{"compound": "amorphous InGaZnO4 (cooled at 270 K/ps)", "system": "O atom (neighbours In at 2.02 Å (which has 5 O), In at 2.16 Å (5 O), In at 2.25 Å (5 O); 2.64 Å from the defect) at an O vacancy (charge +1; the missing O was bonded to 3 In and 1 Ga; nearest metals In at 2.1 Å, In at 2.3 Å, Ga at 2.7 Å, In at 2.8 Å and In at 3.6 Å)", "method": "DFT (r2SCAN)", "remark": "a learned potential made the glass; it may ionize in a larger cell; this form is never the stable one in HSE06", "net s spin on the atom (in its PAW sphere) [electrons]": 0.010, "net p spin on the atom (in its PAW sphere) [electrons]": 0.055}